DFT results

crystal  symmetry  case  theory  remark  result  measured
SiC  #156  biaxially strained by +2.4% in the (10-10) plane, cell otherwise fixed  GFN1-xTB (tight binding)  -  elastic strain energy 19.70 meV/atom; average in-plane stress (tensile positive) 11.08 GPa  -
InGaO$_3$  #194  under biaxial strain of -0.8% in the (0001) plane  r2SCAN  -  calculated minimum direct band gap 2.533 eV  unstrained InGaO3 (β-Ga2O3 type, C2/m): band gap = 3.3 eV (approximate)
Tl$_4$V$_2$O$_7$  #164  [1-100] axis strained uniaxially by -1%  r2SCAN  doubtful  electron effective mass 1.40 m₀  -
MgZr2TiBi2  Immm  +1% biaxial strain in the (001) plane  PBE  -  unit-cell parameter a 4.211 Å; unit cell dimension b 4.491 Å; c lattice constant 14.82 Å; calculated density 7.967 g cm⁻³; average nearest-neighbour interatomic distance 3.003 Å; minimum first-shell distance around Ti 3.078 Å  -
Cu3Al5  Pm  -1.2% biaxial strain in the (001) plane  LDA  -  density of electronic states g(E) within roughly 0.2 eV on either side of the Fermi level 0.289 states/eV per atom  -
MgBr$_2$  -  2D sheet  HSE06  -  calculated minimum direct band gap 6.114 eV  -
Si  #12  biaxially strained by +1.6% in the (001) plane, cell otherwise fixed  PBEsol  -  elastic strain energy 6.189 meV/atom; average in-plane stress (tensile positive) 2.893 GPa  -
SnSi2O6  C222  -  PBE  doubtful: it includes the strain energy of another functional's geometry  E$_f$ -2.3 eV/atom  -